First-principles data

PBEsol gives CaTiS3 (calcium titanium sulfide) (I4/mcm, tetragonal) a calculated band gap of 0.00 eV.